First-principles data

| Compound | Symmetry | Case | Method | Remark | Formation energy [eV per atom] | expt. |
|---|---|---|---|---|---|---|
| CuCrO4 | Imma | - | r2SCAN+rVV10 | - | -1.43 | - |
| Co0.75Sc0.25Pt3 | Pm-3m | random alloy | r2SCAN | - | -0.36 | - |
| Ni0.5Fe0.5MoO4 | P2/c | random solid solution | r2SCAN+U | The cell didn't keep the structure that is given, since the atoms of one kind of site moved 0.09 Å together, so its values are those of a distorted form | -1.80 | - |
| Zr0.233Ta0.767C | Fm-3m | random alloy | r2SCAN | - | -0.78 | - |
| Zn2VO(PO4)2 | I4cm | - | r2SCAN+U | - | -2.32 | - |
| tetradymite-type Bi2Te2Se | R-3m | - | r2SCAN+rVV10 | - | -0.34 | formation enthalpy -112 kJ/mol |
| RbTaOBr4 | C2 | - | r2SCAN+rVV10 | - | -1.77 | - |
| V0.25Mn0.75O2 | P4_2/mnm | random solid solution | r2SCAN+U | - | -2.00 | - |
| hexagonal La2O3 | P-3m1 | - | r2SCAN | - | -3.68 | formation enthalpy -1790 kJ/mol (298 K) |
| ZrRu3C | Pm-3m | - | r2SCAN | - | -0.37 | - |
| CuCrP2S6 | P2_1/c | - | r2SCAN+rVV10 | - | -0.51 | - |
| La2Co3 | P-3m1 | - | r2SCAN+rVV10 | - | -0.01 | - |
| MoSe1.857O0.143 | R3m | random solid solution | r2SCAN+rVV10 | - | -0.82 | - |
| Pt0.75Ni0.25Ge | Pnma | random solid solution | r2SCAN | - | -0.41 | - |
| Sr2CoOsO6 | P-1 | - | r2SCAN+U | - | -2.18 | - |
| Fe1.5Rh0.5O3 | R-3c | random alloy | r2SCAN+U | - | -1.50 | - |
| VOF3 | P21/c | - | r2SCAN+rVV10 | - | -2.86 | - |
| BiFe0.375Al0.625O3 | R3c | random solid solution | r2SCAN+U | - | -2.03 | - |
| Ba3FeO5 | Pnma | - | r2SCAN+U | - | -2.50 | - |
| CdSn0.1Si0.9P2 | I-42d | random solid solution | r2SCAN+rVV10 | - | -0.26 | - |
| V0.75Mg0.25B2 | P6/mmm | random solid solution | r2SCAN | - | -0.62 | - |
| Y2O2(CN2) | P-3m1 | - | r2SCAN | - | -2.40 | - |
| CuIn0.733Rh0.267O2 | R-3m | random alloy | r2SCAN | - | -1.19 | - |
| Ga1.917Co0.083O3 | C2/m | random alloy | r2SCAN | - | -2.05 | - |
| LaIn0.75Sc0.25O3 | Pnma | random solid solution | r2SCAN | - | -3.06 | - |
| Rb6PtSn | Amm2 | - | r2SCAN | - | -0.14 | - |
| monoclinic NiCo2Se4 | - | - | r2SCAN | - | -0.31 | - |
| PbLa2Br2 | P-3m1 | - | r2SCAN+rVV10 | - | -1.61 | - |
| Zr0.75Cr0.25O2 | P21/c | random alloy | r2SCAN | - | -3.25 | - |
| La1.5Gd0.5O3 | P-3m1 | random solid solution | r2SCAN | - | -3.67 | - |
| ZnGe0.75Si0.25P2 | I-42d | random solid solution | r2SCAN | - | -0.32 | - |
| Mg0.5Tb0.5S | Fm-3m | random alloy | r2SCAN | - | -1.90 | - |